At the the study of a defect (r2SCAN, against HSE06's band edges) level, H at an interstitial site in AgZn2InTe4 (I-42m, #121) shows a defect's formation energy in mid-gap, under the growth that favours it of 1.81 eV.

According to the study of a defect (r2SCAN, against HSE06's band edges), interstitial H in Mg3ZnTe4 (P-43m) has a defect's formation energy in mid-gap, under the growth that favours it of 2.00 eV.

According to the study of a defect (r2SCAN+rVV10, against HSE06's band edges), Zn incorporated on the In sublattice in In7AsP6 (Cmc21, #36) has a defect's formation energy in mid-gap, under the growth that favours it of 0.22 eV.

According to the study of a defect (r2SCAN+rVV10, against HSE06's band edges), Na on Cd's site in CsCdInS3 (C2/c) has a defect's formation energy in mid-gap, under the growth that favours it of 0.63 eV.